Simulation summary

HSE06 gives a (110) film of Yb2Si2O7 (about 11 Å thick, with S for the outermost O) (remark: 4f levels left out) a calculated smallest direct gap of 5.348 eV.